Calculated properties

Within DFT-LDA, As₂MoTa [Imm2] (remark: without LO-TO splitting) is found to have a highest Γ-point phonon frequency of 293 cm⁻¹.
Al₃CuNi₂ [P2/m] was studied in DFT (r2SCAN), where its lattice parameter a equals 4.087 Å, its cell length b equals 2.893 Å, its unit cell dimension c equals 6.456 Å, its ρ equals 5.999 g cm⁻³, its average nearest-neighbor distance equals 2.480 Å and its mean interatomic distance between copper and its 14 nearest neighbouring atoms equals 2.679 Å.
Within hybrid DFT (HSE06), CHf₃Zr₃ [P1] is found to have a calculated band gap of 0.00 eV.
GePb₃S₂Se₄Sn₂ [Amm2] was studied in DFT (r2SCAN) (remark: doubtful: the cell and its end members may not have kept one structure), where its energy of mixing ΔE_mix (reference states: Pb₂SnSSe₂ and Ge₂SnSSe₂, both in space group I4mm) equals 1.505 meV/atom.
Within rVV10, H2AsPZrO6 [P3m1] is found to have a directionally averaged hole effective mass (harmonic mean) of 1.912 m0 and a maximum zone-centre vibrational frequency of the computational cell of 2427 cm⁻¹.
Within SevenNet-l3i5 (machine-learned potential), Cs2Ga2As2O [C2/m] is found to have a volume per atom of 28.3 A^3/atom.
As measured, MgGeP2 (sphalerite, F-43m) has a band gap of 2.0 eV. MgGeP2 [Pna21] was studied in hybrid DFT (HSE06), where its calculated band gap equals 2.15 eV.
Na2HgF5 [P4/mmm] was studied in PET-MAD-S 1.6 (machine-learned potential), where its volume per atom equals 17.8 A^3/atom.
CaPt₂TiZr [I4̄m2] was studied in DFT (r2SCAN), where its bulk resistivity at room temperature equals 23.1 micro-ohm cm.
CdPb₃Se₄ [C2/m] was studied in PET-OMAD-S (machine-learned potential) (remark: without LO-TO splitting), where its highest Γ-point phonon frequency equals 149 cm⁻¹.
Within OFR2, aluminum vanadate [F4̄3m] is found to have an E_form of -2.64 eV per atom.
rhombohedral AlBiO₃ was studied in DD-RSH-CAM, where its calculated minimum direct band gap equals 4.896 eV.